First-principles data

[r2SCAN+rVV10 on rescaled rev-vdW-DF2 geometries] subsurface interstitial N under the Al-terminated θ-CuAl2(001) surface, the most weakly bound atom of an adsorbed layer of 9.6 N atoms/nm² (7 per cell), with the others left on the surface, most stable site up to 2.15 Å deep (remark: the same calculation in rev-vdW-DF2 missed its lab check on pure metals; the layer reconstructs the surface, and other reconstructions may be lower; a whole plane shifted sideways, so it may depend on the slab's size; metastable, as a structure with another adatom moved lies lower; reference state: metastable, as a structure with another adatom moved lies lower): energy relative to N on the surface = -0.61 eV
[r2SCAN+rVV10 on rescaled rev-vdW-DF2 geometries] interstitial N atom beneath the Pt(111) surface, weakest-bound of 2 N_ads per cell (4.2 nm⁻²) taken to its lowest-energy site with depth between 2.15 and 4.3 Å, the rest remaining N_ads (remark: the same calculation in rev-vdW-DF2 missed its lab check on pure metals; reference state: metastable, as a structure with two adatoms bonded lies lower): energy relative to N on the surface = 1.03 eV
[RPBE on rescaled rev-vdW-DF2 geometries] interstitial N atom beneath the Mo(110) surface, least tightly bound of 6 adsorbed N per cell (10.7 per nm²), incorporated at its most favorable site up to 2.15 Å into the slab, with the others kept on the surface (remark: the same calculation in rev-vdW-DF2 missed its lab check on pure metals): energy relative to N on the surface = -0.10 eV
[rev-vdW-DF2] subsurface interstitial N under the Si-terminated C54-TiSi2(111) surface, axes a < b < c, the most weakly bound atom of an adsorbed layer of 4.4 N atoms/nm² (3 per cell), with the others left on the surface, most stable site 2.15 to 4.3 Å deep (remark: this method missed its lab check on pure metals; the clean surface is partly reconstructed): energy relative to N on the surface = 1.79 eV